Compound & Case & Functional & Remark & Zinc-67 quadrupolar coupling C_Q [MHz] & Quadrupole asymmetry parameter η \\
\hline
amorphous Ga-Zn-O with Ga:Zn = 1:2 & Zn atom (bonded to 4 O; 3.27 Å from the defect) at an O vacancy with one H 4.0 Å away (charge -1; as H on metal; the missing O was bonded to 1 Ga and 2 Zn; the metals nearest to the vacant site are Zn at 1.4 Å, Zn at 1.7 Å, Ga at 2.1 Å, Ga at 3.1 Å and Zn at 3.2 Å) & DFT-r2SCAN & such values missed their lab check; a learned potential made the glass; metals trap two of the electrons, and in HSE06 such forms are almost never as stable as charge +1 & -14.0 & 0.40 \\